DFT results

Pb7STe6 in R-3m, at 2 GPa / DFT (r2SCAN) / relative volume variation: -4.072 %
Rh₄AuMg₃ in I4₁/amd, at 2.5 GPa / DFT (r2SCAN) / relative volume variation: -1.589 %
C2H4N4 in P21/c, at 1.5 GPa / r²SCAN+D3(BJ) / relative volume variation: -7.148 %
CaCrRh₂ in P4/mmm, at 6 GPa / DFT-PBEsol / relative volume variation: -4.164 %
W2N3 in P63/mmc, at 4.5 GPa / r²SCAN+D3(BJ) / relative volume variation: -3.799 %
NbSn₂SSe₅ in P3m1, at 3 GPa / r²SCAN+D3(BJ) / relative volume variation: -6.912 %
ScCo2C in P6222, at 10 GPa / DFT (r2SCAN) / relative volume variation: -4.294 %
PbMgSSe in R3m, at 4 GPa / DFT (r2SCAN) / relative volume variation: -5.551 %
ordered SnSi₂.₅Ge₁.₅C₂ in R3m, at 1 GPa / r²SCAN+rVV10 / relative volume variation: -1.748 %
Pd₃Pt₂Ni₃ in R3m, at 12 GPa / DFT-PBEsol / relative volume variation: -4.590 %
Zr3TiAs4 in P3m1, at 7.5 GPa / DFT (r2SCAN) / relative volume variation: -5.245 %
Sc₅P₄S in I4/mmm, at 3 GPa / DFT (r2SCAN) / relative volume variation: -2.712 %